amorphous HfO2 and amorphous SiO2 between TiN(001) electrodes with 1.7 more O per nm², added Al atom (bonded to 5 O at 1.83 to 2.06 Å; 2.4 Å into the amorphous HfO2 from the electrode's outer plane) at Al on Hf's site (2.4 Å into the amorphous HfO2 from the electrode's outer plane) in a stack; PBEsol ΔSCF on r2SCAN geometries (remark: atoms' shifts narrowly missed their lab check; one small model of the interface; includes a wider rearrangement of the stack; the oxide's binding energies are probably too high); core-level Al 2p binding energy (from the Fermi level, calibrated to one measured line) 75.11 eV
monoclinic HfO2(001) between Ti3AlC(001) electrodes, Al atom (bonded to 8 Ti at 2.66 to 2.78 Å and 1 La at 3.31 Å; bonded to the added La; 0.4 Å into the electrode from the electrode's outer plane) at La on Hf's site (2.8 Å into the monoclinic HfO2(001) from the electrode's outer plane) in a stack; r2SCAN ΔSCF (remark: atoms' shifts narrowly missed their lab check; one small model of the interface; the stack's own moments are left out); core-level Al 2p binding energy (from the Fermi level, calibrated to one measured line) 71.41 eV
amorphous Al₂O₃ sandwiched between two Pt(111) electrodes, Al atom (bonded to 3 O at 1.74 to 1.83 Å and 1 Pt at 2.46 Å; 2.3 Å into the amorphous Al2O3 from the electrode's outer plane) in a stack; r2SCAN ΔSCF (remark: atoms' shifts narrowly missed their lab check; one small model of the interface; the oxide's binding energies are probably too high); core-level Al 2p binding energy (from the Fermi level, calibrated to one measured line) 73.42 eV
amorphous Al₂O₃ sandwiched between two Ru(0001) electrodes, Al atom (bonded to 5 O at 1.80 to 1.91 Å; 3.9 Å into the amorphous Al2O3 from the electrode's outer plane) in a stack; r2SCAN ΔSCF (remark: atoms' shifts narrowly missed their lab check; one small model of the interface; the stack has a lower, rebuilt form; the oxide's binding energies are probably too high); core-level Al 2p binding energy (from the Fermi level, calibrated to one measured line) 74.49 eV
amorphous Al2O3 between TiN(001) electrodes with 5.2 more O per nm², Al atom (bonded to 5 O at 1.76 to 2.00 Å; 2.2 Å from the defect's centre; 4.0 Å into the amorphous Al2O3 from the electrode's outer plane) at an O vacancy (3.9 Å into the amorphous Al2O3 from the electrode's outer plane) in a stack; r2SCAN ΔSCF (remark: atoms' shifts narrowly missed their lab check; one small model of the interface; the stack has a lower, rebuilt form; the oxide's binding energies are probably too high); core-level Al 2p binding energy (from the Fermi level, calibrated to one measured line) 74.49 eV
monoclinic HfO₂(010) sandwiched between TiN(001) electrodes with an excess of 3.7 O atoms/nm², added Al atom (bonded to 5 O at 1.80 to 1.98 Å; 3.3 Å into the monoclinic HfO2(010) from the electrode's outer plane) at Al on Hf's site (3.3 Å into the monoclinic HfO2(010) from the electrode's outer plane) in a stack; PBEsol ΔSCF on r2SCAN geometries (remark: atoms' shifts narrowly missed their lab check; one small model of the interface; the oxide's binding energies are probably too high); core-level Al 2p binding energy (from the Fermi level, calibrated to one measured line) 74.76 eV
amorphous Al₂O₃ sandwiched between W(110) electrodes with 6.2 additional O atoms/nm², added Al atom (bonded to 1 O at 1.95 Å and 8 W at 2.65 to 3.18 Å; in the electrode's outer plane) at Al on W's site (in the electrode's outer plane) in a stack; LAK ΔSCF on r2SCAN geometries (remark: atoms' shifts narrowly missed their lab check; one small model of the interface; the stack has a lower, rebuilt form; includes a wider rearrangement of the stack; the oxide's binding energies are probably too high); core-level Al 2p binding energy (from the Fermi level, calibrated to one measured line) 72.79 eV
amorphous Al2O3 between TaN(001) electrodes with 4.8 more O per nm², mean line of the regular Al atoms 3 to 5.5 Å from the metal in the amorphous Al2O3 in a stack; r2SCAN ΔSCF (remark: one small model of the interface; the stack has a lower, rebuilt form; the oxide's binding energies are probably too high); core-level Al 2p binding energy (from the Fermi level, calibrated to one measured line) 75.40 eV
TiN(111)–orthorhombic Hf₀.₅Zr₀.₅O₂–TiN(111) sandwich structure with its oxygen content raised by 5.6 atoms/nm², added Al atom (bonded to 3 O at 1.93 to 2.14 Å and 3 N at 2.00 to 2.04 Å; in the electrode's outer plane that the polarization points towards) at Al on Ti's site (in the electrode's outer plane that the polarization points towards) in a stack; LAK ΔSCF on r2SCAN geometries (remark: atoms' shifts narrowly missed their lab check; one small model of the interface; the oxide has a head-to-head domain wall; the oxide's binding energies are probably too high); core-level Al 2p binding energy (from the Fermi level, calibrated to one measured line) 75.57 eV
amorphous Al₂O₃ sandwiched between Mo(110) electrodes with 6.2 additional O atoms/nm², Al atom (bonded to 4 O at 1.80 to 1.96 Å and 2 Mo at 2.70 to 2.78 Å; 1.6 Å from the defect's centre; 2.4 Å into the amorphous Al2O3 from the electrode's outer plane) at an O vacancy (1.2 Å outside the electrode's outer plane) in a stack; PBEsol ΔSCF on r2SCAN geometries (remark: atoms' shifts narrowly missed their lab check; one small model of the interface; the stack has a lower, rebuilt form; the oxide's binding energies are probably too high); core-level Al 2p binding energy (from the Fermi level, calibrated to one measured line) 73.89 eV
Al-doped HfO₂/SiO₂/Si(001), Al atom (bonded to 4 O at 1.73 to 1.82 Å; 0.9 Å into the amorphous HfO2 from the SiO2/HfO2 interface nearest the channel's lower face) in a stack; r2SCAN ΔSCF on HSE06 geometries (remark: atoms' shifts narrowly missed their lab check; one small model of the interface; a final state kept from drawing electrons into an empty level); core-level Al 2p binding energy (from the valence band maximum of Si, calibrated to one measured line) 75.90 eV